DFT results

We ran r²SCAN-L on antimony incorporated on the sulfur sublattice (next to 3 Mo) in MoTaS₄ in #187 (1 in 16) and found that its N(E) within ~0.4 eV of EF is 0.537 states/eV per atom. We ran r²SCAN+rVV10 on the In₂CrTeO₈ (010) surface in #65 (3.4 Å film) and found that its highest spin magnetic moment among all atomic sites is 1.895 μ_B. When indium incorporated on the platinum sublattice in L1₁-ordered PtCu (1 in 16) is calculated with MS0 (remark: doubtful: it includes the strain energy of another functional's geometry), the ΔE_sub is 0.16 eV. When the neutral gallium vacancy (site 1 of 3) in GaAlAs₂ in #6 (48-atom cell, from the pure elements) is calculated with r²SCAN, the formation enthalpy is 4.16 eV. We ran HSE on In₂AlGa₅Sb₂As₆ in #42 and found that its E_f is -0.38 eV atom⁻¹. When Y2Ge5 in Pmmn is calculated with HSE (remark: doubtful: it includes the strain energy of another functional's geometry), the E_f is -0.56 eV atom⁻¹. When sodium incorporated on the strontium sublattice in K2NiF4-type Sr₂VO₄ (1 in 10) is calculated with PBEsol+DMFT, the maximum PM-phase persistent d-shell moment is 0.646 μ_B and the max. d-shell μ_inst is 1.573 μ_B. When the RuRh₂Pt (100) surface in #119 (3.8 Å film) is calculated with HSE (remark: doubtful: it includes the strain energy of another functional's geometry), the surface energy γ is 2.62 J/m². We ran LAK on a two-dimensional (2D) nanosheet of SbTeBr in #156 (3 layers) (remark: doubtful) and found that its work function Φ is 6.45 eV. When a (101̄0) slab of SrLa₂Cu₆ (about 13 Å thick ({11-20} on the underlying hexagonal axes)) is calculated with HSE, the work function Φ is 3.13 eV. We ran GGA-PBEsol on a (110) film of Zr3Se (about 8 Å thick, with Ti for the outermost Zr) and found that its magnetic moment is 0.11 Bohr magnetons per atom. We ran GGA-PBEsol on palladium incorporated on the iridium sublattice in IrAl₃ in #194 (5.56% Pd) and found that its N(E) within ~0.4 eV of EF is 0.232 states/eV per atom. When a (001) film of Sc3GeS2 (about 11 Å thick ({110} on the underlying cubic axes), with Al for the outermost Sc) is calculated with TM, the N(E) within ~0.2 eV of EF is 0.420 states/eV per atom. When scandium incorporated on the niobium sublattice (site 3 of 7) in Ti₃Nb₁₃ in #38 (1 in 26) is calculated with r²SCAN, the cell length a is 6.609 Å, the lattice parameter b is 9.374 Å, the unit-cell edge length c is 9.271 Å, the average distance from the dopant site to its 8 nearest neighbors is 2.924 Å and the relative change in volume per atom is 0.558 %. When aluminum incorporated on the nickel sublattice in Ni₃Si in #194 (1 in 18) is calculated with r²SCAN, the N(E) within ~0.4 eV of EF is 0.589 states/eV per atom. When MnRh₅Se₈ in #119 is calculated with PBEsol+DMFT, the maximum PM-phase persistent d-shell moment is 3.778 μ_B and the max. d-shell μ_inst is 3.920 μ_B.